Calculated properties

## ScTaC2 (R-3m), (11-20)-oriented surface, 4.8 Å thick
DFT-PBEsol results
density of states within about 0.2 eV of the Fermi level: 0.500 states/eV per atom